Crystal	Space group	Theory	Result
K3CaHP2O8	C2/m	r2SCAN meta-GGA	electron mass (at 29° from the normal to the ab plane) 0.50 m_e; electron mass (along b) 0.54 m_e; electron mass (at 29° from a) 0.54 m_e
BiMnSe2I	C2/m	r²SCAN+rVV10	electron mass (along b) 0.19 m_e; electron mass (at 24° from [101]) 0.64 m_e; electron mass (at 8° from [10−1]) 1.8 m_e
monoclinic KPb2Br5	-	r²SCAN+rVV10	electron mass (along b) 1.0 m_e; electron mass (at 12° from the normal to the bc plane) 1.3 m_e; electron mass (at 12° from c) 1.7 m_e
C11H9ClN2	P-1	r²SCAN+rVV10	electron mass (at 3° from the normal to the bc plane) 2.5 m_e; electron mass (at 5° from [011]) 3.5 m_e; electron mass (at 6° from [01−1]) 6.8 m_e